First-principles data

[HSE06 on r²SCAN geometries] non-crystalline InGaZnO₄ formed by cooling at 3 kelvin per picosecond, O atom (bonded to 2 In and 2 Zn at 1.98 to 2.16 Å), quenched sample no. 8, free of defects (remark: such values missed their lab check; a learned potential made the glass): nuclear quadrupole coupling constant C_Q of ¹⁷O = -2.78 MHz